Simulation summary

AlCr$_3$ in Fm$\bar{3}$m, #225
functional: LDA
remark: doubtful
magnetic moment: 0.67 Bohr magnetons per atom

MnP-type PtSi, -1% strain applied along the [001] axis
functional: r2SCAN
lowest ω$_{opt}$(Γ) (< 0 if imaginary): -31.66 1/cm

LuLiSiCO$_6$ in R3, #146
functional: r2SCAN
ε(0): 9.7

Ir$_2$HfSc$_2$ in P$\bar{3}$m1, #164, under uniaxial strain of +2.25% in the [11$\bar{2}$0] direction, other dimensions fixed
functional: PET-MAD-S 1.6 (machine-learned potential)
lowest ω$_{opt}$(Γ) (< 0 if imaginary): 110.0 1/cm

CaSiGeO$_5$ in C2/c, #15
functional: MACE-MPA-0+D3(BJ) (machine-learned potential)
bulk modulus: 146 GPa

RhMn$_3$ in Pm$\bar{3}$m, #221, +2.25% (001) biaxial strain, out-of-plane dimension fixed
functional: PBEsol+SOC
magnetic moment: 0.36 Bohr magnetons per atom

Zn2Cd3S2Te3 in Imm2
functional: PBEsol
bulk modulus: 51 GPa

LaHTe$_2$ in P2$_1$/m, #11
functional: r2SCAN
remark: doubtful
directionally averaged hole effective mass (harmonic mean): 0.739 m₀